First-principles data

With LDA, we obtain for InGa$_{3}$P$_{4}$ (Amm2) (remark: doubtful: it includes the strain energy of another functional's geometry) a ΔE$_{mix}$ vs. P42/mnm GaP and P42/mnm InP of 21.52 meV atom⁻¹.